Computed values

## Cd6Zn6S9TeSe2 (space group P31m)
DFT-LDA results
remark: doubtful: it includes the strain energy of another functional's geometry
Cd2Zn2S3Se–Cd2Zn2S3Te mixing energy (P3m1 endmembers as reference): -1.456 meV atom⁻¹